Si4C (Cm) by DFT (PBEsol) → lattice constant a 6.053 Å, lattice constant b 3.495 Å, lattice constant c 14.99 Å
tetragonal lithium sulfide (I4/mmm), neutral lithium vacancy defect (Vac_Li), in-plane strain: -1% biaxial, plane: (001), cell size: 48 atoms, μ_S at the S-rich limit by DFT (PBEsol) → defect formation energy 1.33 eV
monoclinic In2GaAlAs4 (Cm) by PET-OMAD-S (machine-learned potential) → volume 25.4 Å³ per atom
L12 AgPt3 (Pm-3m) by DFT (PBEsol) → density of states within about 0.4 eV of the Fermi level 0.870 states/eV per atom, shear modulus (Hill average) 74.86 GPa, Young's modulus (Hill average) 203.5 GPa, energy of mixing from Pt and Ag in the Fm-3m structure 27.64 meV/atom, Poisson's ratio (Hill average) 0.359, longitudinal speed of sound in a polycrystal 4.254 km/s